- Mg5Sb4 (Cmce): HSE theoretical band-gap energy 0.00 eV
- C10H6Cl2N2O2 (P21/c): HSE theoretical band-gap energy 3.43 eV
- K2RhBr5 (Cmcm): HSE theoretical band-gap energy 1.92 eV
- tetragonal CaCl2: HSE theoretical band-gap energy 6.92 eV; vs lab value: CaCl2 (Pnnm): band gap 10.5 eV (single crystal, XPS and quantum yield)
- PbNbS2 (P63/mmc): HSE theoretical band-gap energy 0.00 eV
- FrTlBr2 (R-3m): HSE theoretical band-gap energy 3.85 eV
- Ba2AuS (Pmmn): r2SCAN+rVV10 theoretical band-gap energy 0.00 eV
- TlFeO2Br2 (Pmm2): HSE theoretical band-gap energy 2.42 eV
- Nb3SI3Br3Cl (P3m1): HSE theoretical band-gap energy 1.51 eV
- Ca3FeAlSi3O12 (Ia-3): HSE theoretical band-gap energy 4.13 eV
- K3Bi5Cu2S10 (Pnnm): r2SCAN+rVV10 theoretical band-gap energy 0.83 eV
- YSi4B18C (C2/m): HSE theoretical band-gap energy 2.10 eV
- TiFeCoGa (F-43m): HSE theoretical band-gap energy 1.04 eV
- RbNa2CeF6 (R3): HSE theoretical band-gap energy 4.37 eV
- pyrochlore Ho2Ru2O7: HSE (remark: 4f levels left out) theoretical band-gap energy 1.57 eV
- Sr3Nd2UAs6 (C2/m): r2SCAN+rVV10 (remark: 4f levels left out) theoretical band-gap energy 0.63 eV
- K3HF2 (Immm): HSE theoretical band-gap energy 5.37 eV
- Rb2BeHfSe4 (Fddd): r2SCAN+rVV10 theoretical band-gap energy 2.78 eV
- K2InGaO4 (I-4): HSE theoretical band-gap energy 3.83 eV
- Ca2NiPd2 (Immm): r²SCAN theoretical band-gap energy 0.00 eV
- Tl3PaPu3Se8 (R-3m): HSE theoretical band-gap energy 2.01 eV
- CaIrF6·2H2O (P21/c): HSE theoretical band-gap energy 2.21 eV
- Sr3Bi2O (Pbam): HSE theoretical band-gap energy 0.16 eV
- C15H13Cl3EuN3O (P-1): HSE theoretical band-gap energy 1.78 eV